Computed values

compound	space group	functional	energy of mixing from SiC and GeC in the P63mc structure [meV/atom]
SiGeC₂	Cm	GFN1-xTB (tight binding)	-81.17